Computed values

[optB86b-vdW] orthorhombic SrMg5In2 (space group Immm, orthorhombic), (010)-oriented surface, 13.0 Å slab: density of states within about 0.2 eV of the Fermi level = 0.509 states/eV per atom
[HISS] YPtPdIn, (110)-oriented film, about 12 Å thick, with gallium in place of the outermost indium: density of states within about 0.2 eV of the Fermi level = 0.474 states/eV per atom
[LDA] monoclinic In2Au2Sn (space group P2_1/m, monoclinic), (010)-oriented surface, 7.1 Å slab: density of states within about 0.2 eV of the Fermi level = 0.520 states/eV per atom
[LDA] hexagonal NpPd3 (space group P6_3/mmc, hexagonal), (0001)-oriented surface, 16.5 Å slab: density of states within about 0.2 eV of the Fermi level = 3.019 states/eV per atom, spin polarisation near the Fermi level = 92.33 %, largest spin moment on one atom = 3.414 μB